Simulation summary

compound, space group, functional, remark, result
ordered FeAs₀.₅P₀.₅, P2₁/m, DFT (PBEsol), -, magnetization M 0.0 μB per atom
MoFeCl₆, P-31m, r²SCAN+U+rVV10, -, density 3.05 g/cm^3; energy above the convex hull of competing phases 50 meV atom⁻¹
Mn₂NdLaAs₂Te₂(01-11), P3m1, r²SCAN+rVV10, -, γ_surf 0.8 J/m^2
ScMnYS₄, Imma, DFT (r2SCAN), -, mean atomic volume 23 Å³/atom
SnPbCaGeTe₄, Pmmm, r²SCAN+rVV10, -, mean atomic volume 31 Å³/atom
AuBaAs(11-23), P6₃/mmc, DFT (r2SCAN), -, γ_surf 0.7 J/m^2
Fe3CoB3, C2/m, DFT (r2SCAN), -, density 7.25 g/cm^3; energy above the convex hull of competing phases 14 meV atom⁻¹; atomisation energy per atom 5.58 eV/atom; density of states at the Fermi level 0.48 per eV per atom
Sc₃GeSe₂(010), Immm, DFT (r2SCAN), -, vacuum work function 3.3 eV
IrTi₂O₆, P2₁/c, r²SCAN+U, -, formation energy from the elements -2.5 eV/atom
NbRhSrKO₆, Fddd, DFT (PBEsol), -, density 5.66 g/cm^3; energy above the convex hull of competing phases 54 meV atom⁻¹; density of states at the Fermi level 0.40 per eV per atom
BeB₁₂N₂, R-3m, DFT (r2SCAN), -, shear modulus G 216 GPa; Young's modulus 503 GPa
Ta4Ni7Ir7Se2, Immm, r²SCAN+rVV10, -, magnetization M 0.0 μB per atom
Na17Nd11Bi8O36, Cm, hybrid DFT (HSE06), 4f levels left out, calculated minimum direct energy gap 1.34 eV; calculated band gap including spin-orbit coupling 1.20 eV
CoGaNb4Te4, Ibam, r²SCAN+rVV10, -, maximum local magnetic moment 1.79 μB; magnetisation μ0M 0.00 T; magnitude of the spin polarisation of the Fermi-level density of states 0.00 %; energy of the lowest non-ferromagnetic order relative to the ferromagnetic state -11 meV per magnetic atom
Ni3GeS5, P-3m1, r²SCAN+rVV10, -, maximum local magnetic moment 1.37 μB; magnetisation μ0M 0.12 T
In₂SbSe₅, P-3m1, r²SCAN+rVV10, -, mean atomic volume 28 Å³/atom